DFT results

TiNb2WC2 (Pm), N substituting for C (next to 5 Nb and 1 Ti), 1 in 8
functional: r2SCAN
density of electronic states g(E) within roughly 0.4 eV on either side of the Fermi level: 0.417 states/eV per atom

Sc$_{3}$Ti$_{5}$N$_{8}$ (scandium titanium nitride) (R-3m)
functional: HSE06
density of electronic states g(E) within roughly 0.4 eV on either side of the Fermi level: 0.264 states/eV per atom
polycrystalline shear modulus in the Voigt-Reuss-Hill approximation: 202.4 GPa
Young's modulus (Voigt–Reuss–Hill average): 487.3 GPa
c$_{11}$: 542.6 GPa
c$_{12}$: 139.3 GPa
c$_{13}$: 139.4 GPa